DFT results

compound  case  method  result
first transition state in the aqueous cleavage of the Si-C bond of Si(OH)F2-CH3 (a cluster model of a low-k organosilicate) by F⁻ with NH4⁺  3 further explicit waters, etchant at 1 mol/L, its parts already together, associative path; at this point: Si-F forms  B3LYP-D4/C-PCM  r(Si–C_leaving) 1.846 Å; absolute value of the imaginary frequency 165 1/cm; forming Si–F bond distance 2.250 Å; bond angle between the attacking and departing groups 83 °
first intermediate in the aqueous cleavage of the Si-C bond of Si(OH)F2-CH2SiH3 (a cluster model of SiC or SiCO) by two HF  3 further explicit waters, etchant at 1 mol/L, its parts already together, associative path; at this point: adduct  B3LYP-D4/C-PCM  r(Si–C_leaving) 1.851 Å
second transition state in the aqueous cleavage of the Si-C bond of Si(OSiH3)(OH)2-CH3 (a cluster model of a low-k organosilicate) by F⁻ with NH4⁺  3 further explicit waters, etchant at 1 mol/L, its parts already together, associative path; at this point: Si-C breaks and H transfer  B3LYP-D4/C-PCM  r(Si–C_leaving) 2.471 Å; absolute value of the imaginary frequency 1197 1/cm
transition state of the gas-phase reaction Mo(cyclo[CH2CHCHCHCHCHCH])(CO)2 + Si(CH3)(OSiH3)3 → Mo(cyclo[CH2CHCHCHCHCHCH])(Si(OSiH3)3)(CH3)(CO)2  singlet path; second reactant: a molecular model of a methyl; surface modeled: a low-k organosilicate  ωB97X-D3(BJ)  Si-C distance (breaking bond) 1.98 Å; Mayer bond order of the breaking Si–C bond 0.76; forming Mo–Si bond length 2.67 Å; Mayer bond order of the forming Mo-Si bond 0.42; forming Mo–C bond length 2.42 Å; Mayer bond order of the forming Mo-C bond 0.39
transition state for conversion of SiClI₂CH₃ and HI into SiClI₃ and CH₄ by homogeneous vapor-phase protonolysis  on the S = 0 spin surface  ωB97X-D3(BJ)  Si-C distance (breaking bond) 2.11 Å; Mayer bond order of the breaking Si–C bond 0.66; H-I distance (breaking bond) 2.08 Å; Mayer bond order of the breaking H–I bond 0.35; forming Si–I bond length 2.96 Å; Mayer bond order of the forming Si-I bond 0.50
second transition state in the aqueous cleavage of the Si-C bond of SiF3-CH2SiH3 (a cluster model of SiC or SiCO) by water (helped by NH3)  3 further explicit waters, etchant at 1 mol/L, associative path; at this point: Si-O forms, Si-C breaks and H transfer  B3LYP-D4/C-PCM  r(Si–C_leaving) 2.236 Å; absolute value of the imaginary frequency 1431 1/cm; forming Si–O bond distance 1.855 Å; bond angle between the attacking and departing groups 77 °
second transition state in the aqueous cleavage of the Si-C bond of SiH-CH2 at a corner of the cage Si4(CH2)6, whose other corners bear H (a cluster model of SiC) by acid hydrolysis with H3O⁺  3 further explicit waters, etchant at 1 mol/L, dissociative path; at this point: Si-C breaks  B3LYP-D4/C-PCM  r(Si–C_leaving) 2.376 Å; absolute value of the imaginary frequency 223 1/cm
the gas-phase protolysis Si(CH3)4 + HBr → SiBr(CH3)3 + CH4  -  ωB97X-D3(BJ)  length of the reacting Si–C bond in the first reactant 1.88 Å; Si–C Mayer bond order in the first reactant (reacting bond) 1.12; first reactant's Hirshfeld charge on silicon 0.39 e; separation between the H and Br atoms of the second reactant's reacting bond 1.42 Å; MBO of the reacting H–Br bond in reactant 2 0.99